Computed values

CsK2Yb(PO4)2 (space group P-3m1); r²SCAN shifted to the HSE06 gap; onset of direct absorption at 1 per μm 4.40 eV; calculated onset above band gap 0.00 eV; onset of direct absorption at 10 per μm 4.47 eV; direct absorption at 589 nm 0.00 per μm; efficiency of an ideal solar cell 0.5 μm thick by direct absorption 0.0 %
RbVCl₃ (space group P6₃/mmc, hexagonal); r²SCAN+U+rVV10 shifted to the HSE06 gap; onset of direct absorption at 1 per μm 4.52 eV; calculated onset above band gap 0.14 eV; onset of direct absorption at 10 per μm 5.23 eV; direct absorption at 589 nm 0.00 per μm; efficiency of an ideal solar cell 0.5 μm thick by direct absorption 0.0 %
BiZn₂ScO₆ (space group R3, rhombohedral); r²SCAN shifted to the HSE06 gap; onset of direct absorption at 1 per μm 3.40 eV; calculated onset above band gap 0.48 eV; onset of direct absorption at 10 per μm 3.72 eV; direct absorption at 589 nm 0.00 per μm; efficiency of an ideal solar cell 0.5 μm thick by direct absorption 2.4 %
CdV₂O₆ (space group C2/m, monoclinic); r²SCAN shifted to the HSE06 gap; onset of direct absorption at 1 per μm 4.26 eV; calculated onset above band gap 0.12 eV; onset of direct absorption at 10 per μm 4.46 eV; direct absorption at 589 nm 0.00 per μm; efficiency of an ideal solar cell 0.5 μm thick by direct absorption 0.0 %
CsSr₂NpO₅ (space group Immm, orthorhombic); r²SCAN shifted to the HSE06 gap; onset of direct absorption at 1 per μm 4.57 eV; calculated onset above band gap 1.28 eV; onset of direct absorption at 10 per μm 5.15 eV; direct absorption at 589 nm 0.00 per μm; efficiency of an ideal solar cell 0.5 μm thick by direct absorption 0.5 %
Rb₃NdV₂O₈ (space group P3̄m1, trigonal); r²SCAN shifted to the HSE06 gap (remark: 4f levels left out); onset of direct absorption at 1 per μm 5.06 eV; calculated onset above band gap 0.09 eV; onset of direct absorption at 10 per μm 5.36 eV; direct absorption at 589 nm 0.00 per μm; efficiency of an ideal solar cell 0.5 μm thick by direct absorption 0.0 %
FeGa₂S₄ (space group I4̄, tetragonal); r²SCAN shifted to the HSE06 gap; onset of direct absorption at 1 per μm 3.06 eV; calculated onset above band gap 0.11 eV; onset of direct absorption at 10 per μm 3.55 eV; direct absorption at 589 nm 0.00 per μm; efficiency of an ideal solar cell 0.5 μm thick by direct absorption 3.3 %
SnB5O7F3 (space group Cmc21); r²SCAN shifted to the HSE06 gap; onset of direct absorption at 1 per μm 6.45 eV; calculated onset above band gap 0.17 eV; onset of direct absorption at 10 per μm 6.46 eV; direct absorption at 589 nm 0.00 per μm; efficiency of an ideal solar cell 0.5 μm thick by direct absorption 0.0 %